LDA (VWN) predicts that ε-TiH2 (remark: doubtful: it includes the strain energy of another functional's geometry) has an energy difference ΔE with respect to the fluorite structure of -2.27 meV per atom.